Computed values

compound  case  theory  Bader charge of the reacting Ru atom at the transition state [e]  Bader charge of the reacting O atom at the transition state [e]  Bader charge of the reacting C atom at the transition state [e]
bare Ru(0001)  reaction CHO2* → CHO* + O* at a full inhibitor layer of HCOOH (bound by HCOOH → CHO2* + ½ H2; 7.6 per nm²), 1.57 nm² cell  r2SCAN+rVV10  0.15  -0.70  0.76